Computed values

With DFT (r2SCAN), we obtain for substitutional Ag on the Mg site (site 3 of 3) in Mg5Zn3O8 (P2/m) (1 out of 10) a total spin moment per cell of 1 μB and a maximum atom-resolved spin moment of 0.428 μB.